When the gas-phase oxidative addition RhCl(CO) + HI → RhHClI(CO) is calculated with CCSD(T)//ωB97X-D3(BJ) (remark: the same calculation in ωB97M-V missed its lab check on transition metals' reaction enthalpies), the reaction enthalpy at 298 K is -151.1 kJ/mol.
We ran ωB97M(2)//PBE0-D3(BJ) on the gas-phase reaction Ir(EtCp)(chd) → Ir(CH3)(chd) + cyclo[C(CH2)CHCHCHCH] (chd: 1,3-cyclohexadiene) (remark: not checked against measurements) and found that its reaction enthalpy at 298 K is 369.8 kJ/mol.
When the gas-phase abstraction Ni(tmeda)Cl2 + SiH3 → Ni(tmeda)Cl + SiH3Cl (tmeda: tetramethylethylenediamine) is calculated with PW6B95-D3(BJ)//ωB97X-D3(BJ) (remark: the same calculation in ωB97M-V missed its lab check on transition metals' reaction enthalpies), the reaction enthalpy at 298 K is -108.6 kJ/mol.
We ran ωB97M-V//ωB97X-D3(BJ) on the gas-phase reaction Zr(N(CH3)2)4 + Si(NH2)4 → Zr(NHSi(NH2)3)(N(CH3)2)3 + HN(CH3)2 (second reactant: a molecular model of an amino group; surface modeled: silicon nitride) (remark: not checked against measurements; the new group bends back onto the metal, which a surface may not allow) and found that its reaction enthalpy at 298 K is -41.9 kJ/mol, its Gibbs energy of reaction at 100 °C and 1 bar is -42.6 kJ/mol, its Gibbs energy of reaction at 200 °C and 1 bar is -42.6 kJ/mol, its Gibbs energy of reaction at 300 °C and 1 bar is -42.5 kJ/mol and its Gibbs energy of reaction at 400 °C and 1 bar is -42.4 kJ/mol.
When the gas-phase protolysis ScBr3 + HCl → ScBr2Cl + HBr is calculated with PBE0-D3(BJ)//ωB97X-D3(BJ) (remark: the same calculation in ωB97M-V missed its lab check on transition metals' reaction enthalpies), the reaction enthalpy at 298 K is 1.6 kJ/mol.
When the gas-phase reaction MoOF4 + Si(OCH3)(OSiH3)3 → MoO(CH3O)F3 + SiF(OSiH3)3 (second reactant: a molecular model of a methoxy group; surface modeled: silica) is calculated with PW6B95-D3(BJ)//ωB97X-D3(BJ) (remark: not checked against measurements), the reaction enthalpy at 298 K is -46.9 kJ/mol.
We ran ωB97M(2)//PBE0-D3(BJ) on the gas-phase reaction RuHBr2 → RuBr + HBr (remark: not checked against measurements; spin-orbit coupling is treated only roughly) and found that its reaction enthalpy at 298 K is 210.6 kJ/mol.
When the silyl-transfer reaction TiBr4 + Si2H6 → Ti(SiH3)Br3 + SiH3Br in the gas phase is calculated with PW6B95-D3(BJ)//ωB97X-D3(BJ) (remark: not checked against measurements), the reaction enthalpy at 298 K is 73.0 kJ/mol.
When the gas-phase reaction PH2(SMe) → PH + MeSH is calculated with ωB97M-V//PBE0-D3(BJ) (remark: not checked against measurements), the reaction enthalpy at 298 K is 236.6 kJ/mol, the Gibbs energy of reaction at 298 K and 1 bar is 192 kJ/mol, the Gibbs energy of reaction at 500 K and 1 bar is 162 kJ/mol and the Gibbs energy of reaction at 700 K and 1 bar is 132 kJ/mol.
When the gas-phase reaction CH3NHCN → CH3 + NHCN is calculated with ωB97M-V//PBE0-D3(BJ), the reaction enthalpy at 298 K is 319.6 kJ/mol.
We ran PBE0-D3(BJ) on the gas-phase reaction B(OMe)3 → BH(OMe)2 + HCHO (remark: not checked against measurements) and found that its reaction enthalpy at 298 K is 216.1 kJ/mol and its reaction entropy at 298 K and 1 bar is 166 J/(mol K).
When the gas-phase reaction MoO2Br2 → MoO2Br + Br is calculated with r²SCAN+rVV10//PBE0-D3(BJ) (remark: not checked against measurements), the reaction enthalpy at 298 K is 370.4 kJ/mol.
We ran CCSD(T)//PBE0-D3(BJ) on the gas-phase reaction Zr(OEt)4 + NH3 → Zr(NH2)(OEt)3 + EtOH (remark: not checked against measurements) and found that its reaction enthalpy at 298 K is 81.3 kJ/mol.
We ran PBE0-D3(BJ)//ωB97X-D3(BJ) on the gas-phase ligand-exchange reaction Pt(CH3)2(CO)2 + AlCl3 → Pt(CH3)Cl(CO)2 + Al(CH3)Cl2 (remark: not checked against measurements) and found that its reaction enthalpy at 298 K is 35.4 kJ/mol.
When the gas-phase ligand-exchange reaction Si(OCH3)4 + SiH2Cl2 → SiCl(OCH3)3 + SiH2ClOCH3 is calculated with PW6B95-D3(BJ)//ωB97X-D3(BJ) (remark: not checked against measurements), the reaction enthalpy at 298 K is -5.2 kJ/mol.
We ran CCSD(T)//PBE0-D3(BJ) on the gas-phase reaction AuMe3(PMe3) + H2O → AuMe2(OH)(PMe3) + CH4 (remark: not checked against measurements) and found that its reaction enthalpy at 298 K is -28.0 kJ/mol.